When a (001) thin film of Pd3AuSn (about 9 Å thick (on the ordered crystal's own axes), with Ag for the outermost Sn) is calculated with HSE06, the density of states within about 0.2 eV of the Fermi level is 0.298 states/eV per atom. When a 2D sheet of alpha-MgCl2 (1 layer) is calculated with rev-vdW-DF2, the mean electron mass is 0.41 electron masses. We ran GAM on a (0001) thin film of Au2In3 (about 13 Å thick, with Cu for the outermost In) and found that its density of states within about 0.2 eV of the Fermi level is 0.334 states/eV per atom. We ran r2SCAN on TaMn2S6 [C2/m] (remark: doubtful: it includes the strain energy of another functional's geometry) and found that its energy of formation is -0.92 eV per atom. When the point defect V(Ba)[0] (site 2 of 2) in Ba3ZrCr2O9 [P-3m1, No. 164] (30-atom cell) is calculated with PBEsol, the density of states within about 0.4 eV of the Fermi level is 0.408 states/eV per atom, the spin polarisation near the Fermi level is 90.70 %, the net spin moment of the cell is 6 μB and the largest spin moment on one atom is 1.448 μB. When a (100) thin film of LaPtAuSi2 (about 11 Å thick (on the ordered crystal's own axes), with Pd for the outermost Au) is calculated with PBEsol, the density of states within about 0.2 eV of the Fermi level is 0.504 states/eV per atom. We ran TASK on Ni2CuIn2(11-20) surface [P3m1, No. 156] (8.4 Å film) and found that its work function is 4.15 eV. When the point defect Ga(As)[0] (site 1 of 3) in Ga5Al3P5As3 [Pm, No. 6] (32-atom cell) is calculated with r2SCAN+D3(BJ)-ATM (remark: doubtful: the moment doesn't fit the electron count, so bands are partly filled on this k-mesh), the net spin moment of the cell is 0.505 μB and the largest spin moment on one atom is 0.067 μB. We ran r2SCAN+SOC on the point defect Cu(Pd) in Mg2YPd [Cmcm, No. 63] (1 in 6) and found that its density of states within about 0.4 eV of the Fermi level is 0.531 states/eV per atom. When TiZr2TaSe8 [C2/m, No. 12] is calculated with MS1, the density of states within about 0.4 eV of the Fermi level is 0.336 states/eV per atom. We ran HSE06 on the point defect V(In)[0] (site 1 of 3) in In4HgSe3 [Pmn2_1, No. 31] (32-atom cell) and found that its density of states within about 0.4 eV of the Fermi level is 0.192 states/eV per atom. When the (11-20) surface of Ba2PI [R-3m] (4.7 Å film) is calculated with vdW-DF-C09, the electron affinity is 0.65 eV. We ran r2SCAN on CuRhGe [P-62m] (remark: doubtful: two programs disagree under PBEsol) and found that its lattice constant c is 3.320 Å. We ran PET-OMat-S (machine-learned potential) on MnFe4Al3 [P4/mmm] (remark: without LO-TO splitting) and found that its top optical phonon is 356 cm⁻¹. When Pd2AsTe(11-20) surface [P-6m2, No. 187] (6.0 Å film) is calculated with r2SCAN+SOC, the surface energy is 0.58 J/m². We ran HSE06 on Na4LiI5 [Immm] and found that its volume is 32.7 Å³ per atom. When the point defect S(Br) (4-fold site) in TlSnBr3 [Cmcm, No. 63] (1 in 18) is calculated with PET-OMAD-S (machine-learned potential), the substitution energy is 1.18 eV. When the (010) surface of PtPdTe2Se2 [P21/c] (13.0 Å film) is calculated with r2SCAN, the theoretical band gap is 0.00 eV. We ran AM05 on a (0001) thin film of Li (about 15 Å thick, with Mn for the outermost Li) and found that its density of states within about 0.2 eV of the Fermi level is 0.716 states/eV per atom, its spin polarisation near the Fermi level is -38.79 % and its largest spin moment on one atom is 4.260 μB. When HoRu2Si2(100) surface [I4/mmm, No. 139] (4.1 Å film) is calculated with PBEsol+SOC, the work function is 4.36 eV. When the point defect Rh(Ti)[0] in TiWRh3Co3 [P-4m2, No. 115] (32-atom cell, from the pure elements) is calculated with PET-OMat-S (machine-learned potential), the defect formation energy is 2.78 eV. We ran PBEsol on the point defect V(Be)[0] (site 2 of 2) in Be2Ru [P6_3/mmc, No. 194] (36-atom cell, Be-rich) and found that its defect formation energy is 1.91 eV. When a 2D sheet of PtSe4 [P2_1/c, No. 14] (2 layers) is calculated with LDA, the work function is 5.08 eV. When the point defect N(O) in Ba2TiMoO6 [I4/mmm, No. 139] (1 in 18) is calculated with optB88-vdW, the density of states within about 0.4 eV of the Fermi level is 0.316 states/eV per atom. We ran r2SCAN on the point defect Y(Bi) (6-fold site) in pilsenite (Bi4Te3) (1 in 16) and found that its substitution energy is -3.33 eV. When CdHg3S3Se [R3m, No. 160] is calculated with HSE06, the theoretical widest gap near the Fermi level is 0.315 eV and the theoretical gap between filled and empty levels is 0.315 eV. When NbBC [P-6m2, No. 187] is calculated with PET-OMAD-S (machine-learned potential), the volume is 9.1 Å³ per atom. We ran PBEsol+D3(BJ) on CaMg5As4(11-20) surface [P-3m1, No. 164] (8.6 Å film) and found that its ionization potential is 4.42 eV. We ran HLE17 on VIrAl2(110) surface [Fm-3m, No. 225] (4.3 Å film) and found that its density of states within about 0.2 eV of the Fermi level is 0.971 states/eV per atom, its spin polarisation near the Fermi level is 29.86 % and its largest spin moment on one atom is 2.730 μB. We ran PBEsol on a neutral Sr vacancy in Sr2CuF6 [Cmce] (36-atom cell) and found that its mean outward shift of the defect site's first shell of neighbours is 0.349 Å and its largest shift of a host atom is 0.633 Å. We ran PBEsol on the point defect P(As) in SrZrAs2O8 [C2/m, No. 12] (1 in 6) and found that its lattice constant a is 8.461 Å, its lattice constant b is 5.550 Å, its lattice constant c is 7.547 Å, its mean distance from the doped site to its 4 nearest neighbours is 1.546 Å and its change in volume per atom is -1.379 %. When YOs2Si2(100) surface [I4/mmm, No. 139] (6.2 Å film) is calculated with PBEsol, the work function is 4.49 eV.